1. Y2Si2O7 in non-crystalline form, reaction Si-O + HF → Si-F + H-O of one molecule with one Si-O bond, averaged over 2 representative bonds: rev-vdW-DF2 on r2SCAN+rVV10 geometries (remark: barely checked against measurements; a learned potential made the glass; probably about 0.2 eV too low, to judge by coupled cluster on molecules; the search is unsure in glasses with a metal; many such bonds gave no path; at some sites a higher saddle may lie on the way; at some sites it includes the molecule's move from another atom, where it may react more easily; at some sites the H passes by way of another atom) activation energy relative to the molecule's lowest-energy state next to the bond 1.26 eV
2. RuCl2(CO)3 adsorbed on C2H5-precovered Ru(0001) with 3.9 C2H5 per nm², A = 1.02 nm²: r2SCAN+rVV10//rev-vdW-DF2 (remark: the same calculation in rev-vdW-DF2 missed its lab check on clean surfaces; an adsorbed state may be short-lived; it may split as it lands) coverage-induced change in adsorption energy from the clean surface (positive if weaker) 0.64 eV
3. monoclinic HfO2 (P21/c), F on O's site next to La on Hf's site, in its lowest form at each charge: DD-r2SCAN (remark: not checked against measurements) V_rel (q = 0) 14.2 Å^3, formation energy sensitivity to equibiaxial tensile strain in the (001) plane for the defect with charge 0, ∂E_form/∂ε -283 meV/%, strain coefficient of the formation energy for uniaxial stress along [100], tension positive, charge state q = 0 -98 meV/%
4. Ge(111) with a full layer of H, one on each top Ge atom, etch step (*Ge)3Ge(OCH3) + HF(g) → (*Ge)2GeF(OCH3) + *GeH (HF breaking the Ge-Ge back bond), cell area 1.25 nm²: transition-state theory on RPBE//r2SCAN+rVV10 (remark: r2SCAN+rVV10 missed its lab check on barriers) log10 of the rate of passing over the activation barrier in s⁻¹ per available site, gas reactant at 1 Torr, 25 °C -28.5, log10 of the rate of passing over the activation barrier in s⁻¹ per available site, gas reactant at 1 Torr, 250 °C -14.9, log10 of the rate of passing over the activation barrier in s⁻¹ per available site, gas reactant at 1 Torr, 600 °C -7.6, log10 of the kinetic constant in s⁻¹ for the adsorbed molecule passing over the barrier at 25 °C -23.3, log10 of the kinetic constant in s⁻¹ for the adsorbed molecule passing over the barrier at 250 °C -7.9
5. alpha-quartz SiO2 (P3221), phosphorus dopant on a silicon site next to a boron dopant on a silicon site, total magnetic moment 0 μB for q = 0 and 1 μB for q = -1, metastable configuration at q = 0: HISS (remark: one charge is never the lowest (negative U)) offset ΔQ of the potential energy curve minima for charge states 0 and -1 4.60 amu^½ Å, max. atomic displacement, 0/-1 0.57 Å
6. amorphous oxide of Ga and Zn in the atomic ratio 2:1, Ga atom (bonded to 5 O; 3.57 Å from the defect) at an O vacancy (charge +2; the missing O was bonded to 2 Ga and 1 Zn; nearest metals Zn at 1.9 Å, Ga at 1.9 Å, Ga at 3.0 Å, Zn at 3.3 Å and Ga at 3.5 Å): r2SCAN (remark: such values missed their lab check; a learned potential made the glass) ⁷¹Ga NMR quadrupolar coupling parameter C_Q 15.8 MHz, quadrupole asymmetry parameter η 0.44
7. Cd-substituted 4H-SiC (P63mc, 6.25% of Si atoms replaced, dopant density 3.0×10²¹ cm⁻³), ordered neutral h-site dopants, 4 C neighbors, undoped-host lattice (r2SCAN), site sym. 3m, w/o SOC: LAK on r2SCAN geometries (remark: not checked against measurements; another form is close in energy, and other methods may prefer it; one dopant per cell can't show mixed charge states) number of free carriers per dopant atom in the host bands 0.00
8. orthorhombic Si2CN4 (Aea2), palladium dopant on a silicon site: r2SCAN nearest-neighbour Pd–N distance, charge state -2 2.09 Å, magnitude of the Pd displacement from its lattice site for defect charge -2 0.59 Å, nearest-neighbour Pd–N distance, charge state -3 2.10 Å, magnitude of the Pd displacement from its lattice site for defect charge -3 0.86 Å, nearest-neighbour Pd–N distance, charge state -4 2.06 Å, magnitude of the Pd displacement from its lattice site for defect charge -4 0.65 Å